DFT results

At the B2GP-PLYP-D3(BJ)//ωB97X-D3(BJ) level, gaseous c-C4F7 (name: heptafluorocyclobutyl radical) (remark: not checked against measurements) shows a vertical ionization energy of 10.76 eV, a vertical electron affinity of 2.23 eV and an anion vertical detachment energy of 3.89 eV.

According to r²SCAN, threefold-coordinated Ge atom bonded to two Ge and one O, close to the GeO₂/Ge(001) interface (0.9 Å into the Ge from interface 1, total charge +1, reaction: Ge-H → bare Ge + H in a nearby bond) (remark: one path at one site in one model; more than one step, with one saddle converged; a carrier stays in the bands, so the reacting atoms have another charge; only H's modes are counted; not checked against measurements) has a zero-point correction to the forward barrier (with hydrogen) of -0.069 eV, a zero-point correction to the forward barrier (with deuterium) of -0.049 eV, a zero-point correction to the reverse barrier (with hydrogen) of -0.040 eV, a zero-point correction to the reverse barrier (with deuterium) of -0.028 eV, a zero-point correction to the reaction energy (with hydrogen) of -0.029 eV and a zero-point correction to the reaction energy (with deuterium) of -0.020 eV.

At the r²SCAN level, a Ga atom (bonded to 4 O and 1 H; to 4 O without the defect; 1.93 Å from the defect) at an O vacancy holding one H (charge -1; as H on metal; the missing O was bonded to 3 Ga; nearest metals Ga at 1.3 Å, Ga at 1.8 Å, Ga at 2.5 Å, Ga at 3.0 Å and Ga at 3.1 Å) in amorphous Ga2O3 (remark: not checked against measurements; a learned potential made the glass; metals trap two of the electrons, and in HSE06 such forms are almost never as stable as charge +1; without the cell's charged background, about 0.2 eV higher per unit of positive charge; with the core hole its sign may differ) shows an initial-state Ga 1s binding-energy shift (relative to its element's mean in the defect-free film) of 0.28 eV and an initial-state Ga 1s binding-energy shift (relative to the same atom without the defect) of 0.01 eV.

At the transition-state theory on rev-vdW-DF2//r²SCAN+rVV10 level, bis(cyclopentadienyl)ruthenium adsorbed on a full inhibitor layer of (dimethylamino)trimethylsilane (bound by SiMe3(NMe2) + H* → SiC3H9* + C2H7N; 0.7 per nm²) on model SiOCH: methylated a-SiO₂, 2.8 Si-CH₃ nm⁻², 1.4 OH nm⁻² (supercell area of 1.45 nm²) (remark: not checked against measurements; one patch of a glass that a learned potential made; the slab may have a lower form; with estimated vibrations) shows a Arrhenius activation energy of molecular desorption (250 °C) of 0.45 eV, a log10 of the rate constant of molecular desorption in s⁻¹ (150 °C) of 11.0, a log10 of the rate constant of molecular desorption in s⁻¹ (250 °C) of 12.0 and a log10 of the rate constant of molecular desorption in s⁻¹ (350 °C) of 12.7.